Crystal & Symmetry & Case & Functional & Remark & Result \\
\hline
anatase TiO2 & - & N_O defect, M_tot = 1 μ_B at q = +2, M_tot = 0 μ_B at q = +1, metastable state at q = +1 & HISS & one charge is never the lowest (negative U); it has rearranged away from the named sites; a lower electronic state was found; one vibration describes it poorly; the host also self-traps holes; such values missed their lab check & emission FWHM at 0 K for hole capture in charge state +1 0.54 eV \\
cubic diamond (C) & - & S_C defect, spin magnetic moments of 0 and 1 μB in charge states 0 and -1, respectively & DD-r2SCAN & a lower electronic state was found; such values missed their lab check & emission FWHM at 0 K for hole capture in charge state -1 0.32 eV \\
diamond cubic Si & Fd-3m, cubic & Au substitutional complexed with a vanadium interstitial, spin magnetic moments of 1 and 2 μB in charge states +1 and 0, respectively & r2SCAN & may be a broken-symmetry spin state; such values missed their lab check & emission linewidth at 0 K for electron capture by the +1 charge state 0.06 eV; emission FWHM at 0 K for hole capture in charge state 0 0.04 eV \\
cubic Y2O3 & Ia-3, cubic & F_O defect, M_tot = 1 μ_B at q = 0, M_tot = 0 μ_B at q = -1, metastable state at q = -1 & HSE06 & a lower electronic state was found; the host also self-traps holes; such values missed their lab check & emission FWHM at 0 K for hole capture in charge state -1 0.49 eV \\
zinc-blende InP & F-43m, cubic & Pd_In defect, spin magnetic moments of 3 and 2 μB in charge states 0 and -1, respectively & HISS & the spin is unsure; such values missed their lab check & emission linewidth at 0 K for electron capture by the 0 charge state 0.14 eV; emission FWHM at 0 K for hole capture in charge state -1 0.13 eV \\
wurtzite AlN & P63mc & C on N's site next to a vacancy of Al, net spin 1 μB at charge +3 and 0 μB at charge +2 & DD-r2SCAN & it has rearranged away from the named sites; the same atoms are lower as another defect; an unsure charge correction; such values missed their lab check & emission linewidth at 0 K for electron capture by the +3 charge state 0.61 eV \\
hexagonal GaN & - & Ge_Ga-V_Ga associate, spin magnetic moments of 1 and 0 μB in charge states -1 and -2, respectively & DD-r2SCAN & such values missed their lab check & emission linewidth at 0 K for electron capture by the -1 charge state 0.44 eV; emission FWHM at 0 K for hole capture in charge state -2 0.39 eV \\
monoclinic ZrO2 & P21/c & As on O's site, on the O site with 3 Zr neighbours at a mean 2.09 Å, net spin 1 μB at charge +2 and 0 μB at charge +1 & r2SCAN & it has rearranged away from the named sites; one charge is never the lowest (negative U); the host also self-traps holes; such values missed their lab check & emission FWHM at 0 K for hole capture in charge state +1 0.42 eV \\
hexagonal La2O3 & P-3m1, trigonal & Si_La defect, M_tot = 1 μ_B at q = 0, M_tot = 0 μ_B at q = -1, metastable state at q = -1 & DD-r2SCAN & one charge is never the lowest (negative U); depends on the cell's size; the host also self-traps holes; such values missed their lab check & emission FWHM at 0 K for hole capture in charge state -1 0.42 eV \\
β-Ga2O3 & - & Ir_Ga defect, Ga site in a shell of 6 O, mean radius 2.00 Å, charge states +1 and 0 with net moments of 1 μB and 0 μB respectively & r2SCAN & the host also self-traps holes; such values missed their lab check & emission FWHM at 0 K for hole capture in charge state 0 0.49 eV \\
alpha-Al2O3 & R-3c & Ag on Al's site, net spin 1 μB at charge +1 and 2 μB at charge 0 & r2SCAN & such values missed their lab check & emission linewidth at 0 K for electron capture by the +1 charge state 0.67 eV \\
MgO & Fm-3m & Re on Mg's site, net spin 1 μB at charge +4 and 2 μB at charge +3 & HISS & an unsure charge correction; such values missed their lab check & emission linewidth at 0 K for electron capture by the +4 charge state 0.76 eV \\